Computed values

r2SCAN gives an O atom (bonded to 2 In and 1 Ga at 1.81 to 2.15 Å) in a-InGaZnO₄ (cooling rate 3 K/ps) (defect-free, quenched sample 2) (remark: such values missed their lab check; a learned potential made the glass) a ¹⁷O C_Q of 5.82 MHz and an EFG asymmetry parameter η of 0.18.